Computed values

GGA-PBEsol run on BaAg2SiSe2Te2 (C2), As atom occupying a Se lattice site (AsSe), sublattice concentration 1/8 finished: calculated largest Eg near the Fermi energy = 0.314 eV, calculated E_gap (HOMO-LUMO) = 0.000 eV
GGA-PBEsol run on (11-20) KYO2 surface (P63/mmc), film thickness 5.1 Å finished: surface energy σ = 1.20 J m⁻²
r2SCAN+rVV10 run on SrW2O6 (C2/m) finished: formation energy per atom = -2.59 eV per atom
MACE-MPA-0 (machine-learned potential) run on BaMoF6 (R-3) finished: elastic stiffness coefficient c44 = 30.02 GPa, Hill-averaged Poisson ratio = 0.273, polycrystalline longitudinal sound velocity = 3.846 km s⁻¹, speed of sound (shear waves, polycrystal) = 2.151 km s⁻¹, Debye temperature derived from elastic moduli = 244.4 K
OFR2 run on Ag10Te4SeS (C2) finished: electronic density of states near the Fermi level (within about 0.4 eV) = 0.390 states/eV per atom
vdW-DF2 run on BaLaZn2Si2 (P-3m1), Mg atom occupying a Zn lattice site (MgZn), sublattice concentration 1/8 finished: electronic density of states near the Fermi level (within about 0.4 eV) = 0.533 states/eV per atom
RS-DDH run on InAl7As7Sb (Cm) finished: calculated largest Eg near the Fermi energy = 1.777 eV, calculated E_gap (HOMO-LUMO) = 1.777 eV
rev-vdW-DF2 run on Au2AlGaS4 (I222) finished: hole eff. mass (directional harmonic avg.) = 0.273 mₑ, G_VRH = 16.82 GPa, VRH-averaged elastic modulus E = 42.42 GPa, highest Gamma-point phonon wavenumber of the calculated cell = 448.6 cm-1, mixing energy relative to AuAlS2 and AuGaS2 in the Ibam structure = 2.147 meV per atom, Hill-averaged Poisson ratio = 0.261